amorphous Al2O3 surface bearing 7.2 OH groups per nm², reaction [C5H9O2]* + MoCl5 → Cl* + [C5H9O2]MoCl4 at a full inhibitor layer of pivalic acid (bound by tBuCOOH + OH* → C5H9O2* + H2O; 3.6 per nm²), less one molecule per cell,, lateral cell area: 1.11 nm²
functional: r2SCAN+rVV10
remark: not checked against measurements; from a constrained structure, not a true saddle; one patch of a glass that a learned potential made; the slab has a lower form
energy of the transition state with respect to the separated reactants: 0.36 eV
E_TS − E_IS, with the adsorbed state as initial state (IS): 1.14 eV

a-Si2N2O (NH2: 1.7 nm⁻², OH: 3.4 nm⁻², NH: 3.4 nm⁻²), reaction N-H* + MoCl5 → N-MoCl4* + HCl, lateral cell area: 1.18 nm²
functional: HSE06-D3(BJ)//r2SCAN+rVV10
remark: r2SCAN+rVV10 missed its lab check on barriers; its edge-sharing tetrahedra may be unusually reactive; one patch of a glass that a learned potential made; the slab has a lower form
energy of the transition state with respect to the separated reactants: -0.67 eV

Si3N4 (amorphous), reaction Si-N + H2S → Si-SH + H-N of one molecule with one Si-N bond, one representative site, d(Si–N) = 1.65 Å, ∠Si–N–Si = 129°, attacked Si bound to 4 N, leaving N to 2 Si
functional: PBE0-D3(BJ) on r2SCAN+rVV10 geometries
remark: barely checked against measurements; a learned potential made the glass; other bonds change too; probably about 0.2 eV too low, to judge by coupled cluster on molecules; the highest of 2 saddles; the attacked bond doesn't fully break; the search may have missed a lower form
E(TS) − E(free molecule) − E(empty glass): 4.14 eV
reaction barrier measured from the molecule's most stable state beside the bond: 0.69 eV

bare copper(111), reaction [CH3S]* + Ru(tmm)(CO)3 → [CH3S]Ru(tmm)(CO)2* + CO (Ru(tmm)(CO)3 = tricarbonyl(trimethylenemethane)ruthenium) at a full inhibitor layer of methanethiol (bound by MeSH → CH3S* + ½ H2; 6.1 per nm²), lateral cell area: 1.48 nm²
functional: rev-vdW-DF2//r2SCAN+rVV10
remark: not checked against measurements; an unconfirmed saddle
energy of the transition state with respect to the separated reactants: 1.60 eV
E_TS − E_IS, with the adsorbed state as initial state (IS): 2.07 eV